Experiment gives LaTe3 (Cmcm) a density of 6.88 g/cm³ (orthorhombic (pseudotetragonal)). We ran rev-vdW-DF2 on orthorhombic LaTe3 (lanthanum tritelluride) (space group Cmcm) and found that its crystal density is 6.74 g/cm^3, its energy above the lowest-energy combination of other phases is -11 meV/atom and its density of states at the Fermi energy is 0.25 per eV per atom.
When Sb4S3 (space group Pnma) is calculated with r²SCAN+D4, the crystal density is 4.41 g/cm^3 and the energy above the lowest-energy combination of other phases is 74 meV/atom.
When rhombohedral NaCd4As3 (space group R-3m) is calculated with r²SCAN, the crystal density is 5.88 g/cm^3, the energy above the lowest-energy combination of other phases is -9 meV/atom and the density of states at the Fermi energy is 0.01 per eV per atom.
We ran rev-vdW-DF2 on trigonal HgZrS2 (space group P-3m1) and found that its crystal density is 5.70 g/cm^3 and its energy above the lowest-energy combination of other phases is 31 meV/atom.